Calculated properties

When the aqueous oxidation of the Si-Si bond of SiH2(NH2)-SiH3 (a cluster model of silicon-rich nitride) by HO2⁻ (reactants plus 3 explicit H2O, etchant conc. 1 M, multistep oxidative route) is calculated with DLPNO-CCSD(T)/CBS//B3LYP-D4 plus ωB97M-V/SMD solvation (remark: this method missed its lab check), the ΔG of the reactant complex vs. separated reactants (25 °C) is 15.7 kJ/mol, the ΔG of TS1 for Si-O bond formation at 25 °C with respect to the separate reactants is 34.5 kJ/mol, the free energy of INT1 (bond still intact) relative to isolated reactants at 25 °C is 22.8 kJ/mol, the free energy of the second transition state with respect to the isolated reactants, Si–O bond making and Si–O bond breaking, 25 °C is 43.7 kJ/mol, the free energy of intermediate 2 (an adduct) with respect to the isolated reactants at 25 °C is 10.4 kJ/mol and the Gibbs energy of the third transition state relative to the separated reactants (Si-O forms, Si-Si breaks and O-O breaks, 25 °C) is 27.2 kJ/mol.
We ran ωB97M-V/C-PCM//B3LYP-D4 with no outer waters and a literature proton hydration energy on the aqueous half-reaction [Cu(H2O2)(O2)(H2O)4]⁺ + e⁻ ⇌ [Cu(HO2)2(H2O)3] + H2O (ligand, in any protonation state: peroxide) (remark: the same calculation in ωB97M-V/SMD missed its lab check; a ligand is largely a radical, so the oxidation state is only formal) and found that its standard redox potential (vs. SHE) is 0.68 V.
When the Y–Ta complex (YHf–TaHf) in monoclinic hafnia (charge +1, spin 1/2, about C1 symmetry, nucleus: Hf with 7 O at 2.06 to 2.18 Å, 2.15 Å from the atom with the most spin) is calculated with PBEsol on HSE06 geometries, the local spin population from Voronoi analysis is -0.011 electrons.
We ran rev-vdW-DF2 on solid Dy(C10H10F7O2)3(bipy) (C10H10F7O2 has SMILES CC(C)(C)C(=O)C=C([O-])C(F)(F)C(F)(F)C(F)(F)F) (molecular crystal, space group P21/c, 4 formula units per primitive cell) (remark: this method missed its lab check on differences between like compounds; this functional's sublimation energies depend on the pseudopotentials) and found that its electronic energy change on sublimation (no vibrational terms) is 192.9 kJ/mol, its estimated sublimation enthalpy ΔH_sub at 298 K (static ΔE_sub − 2RT) is 188.0 kJ/mol, its E(unrelaxed isolated molecule) − E(crystal per molecule) is 214.8 kJ/mol and its conformational energy change from the in-crystal to the relaxed gas-phase geometry is -21.9 kJ/mol.